When Nb on C's site in 4H-SiC in P63mc (4H polytype, quasi-cubic (k) C site, charge +1, Nb relaxed off the site) is calculated with PBEsol (partly with r²SCAN force constants) + T-matrix (remark: not checked against measurements; the defect's scattering is probably a little low; a charged defect's resonance can depend on the cell's size; from a small supercell, whose images affect the defect strongly), the lowest phonon scattering resonance frequency (sharp or broad) from phase-shift analysis is 3.9 THz.
We ran r²SCAN + T-matrix on Mn replacing Al in wurtzite aluminum nitride (charge +2, 2 unpaired electrons) (remark: not checked against measurements; the defect's scattering is probably a little low; a charged defect's resonance can depend on the cell's size; leaves out scattering by the defect's spin or reorientation) and found that its lowest phonon scattering resonance frequency (sharp or broad) from phase-shift analysis is 6.6 THz.
When interstitial Zn in diamond-cubic Ge in Fd-3m (neutral) is calculated with r²SCAN + T-matrix (remark: not checked against measurements; sensitive to a small gap between the defect's levels), the lowest phonon scattering resonance frequency (sharp or broad) from phase-shift analysis is 1.7 THz.
We ran HSE06 (partly with r²SCAN force constants) + T-matrix on Fe on In's site in ZnInGaO4 in R3m (ordered model, charge +1, 4 unpaired electrons) (remark: not checked against measurements; the defect's scattering is probably a little low; a charged defect's resonance can depend on the cell's size; leaves out scattering by the defect's spin or reorientation; the change in the bonds probably reaches beyond the atoms calculated; the real, disordered material conducts heat much less well) and found that its lowest phonon scattering resonance frequency (sharp or broad) from phase-shift analysis is 3.5 THz.
When the N vacancy in wurtzite indium nitride (charge +1) is calculated with PBEsol (partly with r²SCAN force constants) + T-matrix (remark: not checked against measurements; the defect's scattering is probably a little low; a charged defect's resonance can depend on the cell's size; the host's gap nearly or wholly closes in this functional; a lower structure may have been missed; this charge state may not be the stable one), the lowest phonon scattering resonance frequency (sharp or broad) from phase-shift analysis is 1.5 THz.
We ran r²SCAN + T-matrix on Sb replacing B in boron nitride in F4̄3m, no. 216 (charge +1, 1 unpaired electron) (remark: not checked against measurements; the defect's scattering is probably a little low; a charged defect's resonance can depend on the cell's size; leaves out scattering by the defect's spin or reorientation) and found that its lowest phonon scattering resonance frequency (sharp or broad) from phase-shift analysis is 5.2 THz.